tetragonal barium lanthanum copper oxide BaLa2CuO5 in I4cm
functional: r²SCAN+U
E_f: -2.91 eV/atom

rhombohedral radium titanium fluoride RaTiF6 in R-3m
functional: r2SCAN
E_f: -3.95 eV/atom

α-Mn-type Mo5Re24
functional: r2SCAN
E_f: -0.03 eV/atom

monoclinic sodium calcium aluminum fluoride NaCaAlF6 in P21/c
functional: r2SCAN
E_f: -3.82 eV/atom

tetragonal barium tin fluoride Ba4Sn2F in I4/mmm
functional: r2SCAN
E_f: -1.43 eV/atom

hexagonal barium platinum arsenide BaPtAs in P-6m2
functional: r²SCAN+rVV10
E_f: -1.12 eV/atom

triclinic CsLaGe2Br8 in P-1
functional: r²SCAN+rVV10
E_f: -1.32 eV/atom

tetragonal strontium palladium tin arsenide SrPd4SnAs2 in P4/mmm
functional: r2SCAN
E_f: -0.67 eV/atom